Crystal  Symmetry  Case  Theory  Remark  Result
LaNi4Pt  Cmmm  -  DFT (PBEsol)  -  enthalpy of formation -0.42 eV/atom
Al6Te2SSe3  -  two-dimensional crystal  rSCAN  doubtful  electron affinity (EA) 3.71 eV
ordered Ga0.4Al0.6As0.6Sb0.4  R3m  (11-20) surface plane, 8.3 Å thick  DFT (PBE)  -  VBM depth below vacuum 4.94 eV
BaCdPF  P4/nmm  (100) surface, 4.3 Å film  BLYP  -  VBM depth below vacuum 3.20 eV
bismuth oxyselenide (Bi2O2Se)  I4/mmm  (101) surface plane, 11.1 Å thick  DFT (PBEsol)  -  surface formation energy 0.49 J/m^2
ordered Ba0.5Sr0.5HfO3  Imm2  -  DFT-LDA  -  enthalpy of formation -3.90 eV/atom
In2GaAlS6  R3  -  DFT-LDA  doubtful: it includes the strain energy of another functional's geometry  enthalpy of formation -0.85 eV/atom
ordered Sn0.125Ge0.25Si0.625  Amm2  -  PET-OMat-S (machine-learned potential)  -  enthalpy of formation 0.08 eV/atom
YSc3O6  R3  -  DFT (PBE)  -  a-axis length 5.480 angstrom; unit-cell edge length c 14.50 angstrom
ordered Sn0.5Ge0.5Se  P21/m  two-dimensional crystal, thickness of 2 layers  rev-vdW-DF2  -  VBM depth below vacuum 4.89 eV
ordered Hg0.5Zn0.5Te  R3m  V_{Zn}^0, +2.4% equibiaxial strain in (0001) ∥ cubic {111}, supercell size: 28 atoms  HSE06 hybrid DFT  -  net μ_spin per cell 2 μB; maximum spin magnetic moment on a single atom 0.132 μB
PdNiSi2  P21  (100) surface plane, 4.5 Å thick  DFT (PBEsol)  -  electron work function 4.89 eV